formula  space group  case  method  remark  electron effective mass [m_0]
orthorhombic Ga$_2$AlP$_2$Sb  Imm2, No. 44  -  revPBE  -  0.17
cubic LiLaHfTiO$_6$  F$\bar{4}$3m, No. 216  -  r2SCAN meta-GGA  doubtful  0.67
hexagonal B$_2$NP  P$\bar{6}$m2, No. 187  at p = 1 GPa  DFT-LDA  -  0.10
orthorhombic strontium aluminum hafnium oxide (SrAl$_2$HfO$_6$)  Imm2, No. 44  -  DFT (PBE)  -  1.20
hexagonal SbB$_2$N$_3$  P6$_3$/mcm, No. 193  -  rev-vdW-DF2  -  0.28
Al2GaInS5O  P1  +3% biaxial strain in the (001) plane, other dimensions held  DFT (PBEsol)  -  0.18
Sb$_2$Se$_2$Te  -  two-dimensional (2D) nanosheet, strained +1.5% along both in-plane axes  revPBE+SOC  -  0.11
rhombohedral lead tin zirconium oxide (PbSnZr$_2$O$_6$)  R3m, No. 160  -  DFT (PBE)  -  0.39